| crystal | space group | system | functional | remark | result |
|---|---|---|---|---|---|
| Sn₃GeSi₉C | Cm, monoclinic | - | DFT-LDA | doubtful: it includes the strain energy of another functional's geometry | ΔEf 0.22 eV atom⁻¹ |
| SnGe₃Si | Cm, monoclinic | neutral Ge vacancy defect (Vac_Ge) (next to 3 Si and 1 Sn), cell size N_atoms = 30 | vdW-DF3-opt2 | - | average DOS within approximately ±0.4 eV of the Fermi level 0.235 states/eV per atom |
| V₈Ga₄B₃C | R3m, rhombohedral | - | GGA-PBEsol | - | volume per atom 12.1 Å^3/atom |
| PbZrO₃ | P2₁/c, monoclinic | (110) surface plane, film 8.7 angstroms in thickness | DFT-LDA | - | theoretical band gap 2.11 eV |
| Ti2AlN | R3m | neutral Ti vacancy (site 2 of 2), 28-atom cell | HSE12 | - | average DOS within approximately ±0.4 eV of the Fermi level 0.291 states/eV per atom |
| In2ZrF6 | C2/m | (010) surface, 7.7 Å film | BEEF-vdW | - | electron affinity χ 3.47 eV |
| Sc₃GaAl₂N₆ | Pm, monoclinic | neutral Sc on the Al site (Sc_Al) (site 2 of 2), cell size N_atoms = 24 | AM05 | - | theoretical largest energy gap near the Fermi level 0.682 eV; theoretical energy of the lowest unoccupied state relative to the highest occupied state 0.682 eV |
| ZrTi2VSi8 | Amm2 | neutral Si vacancy (next to 4 Si, 2 Ti and 2 V), 36-atom cell, from the pure elements | r2SCAN+rVV10+SOC | doubtful: it includes the strain energy of another functional's geometry | ΔEf 0.74 eV |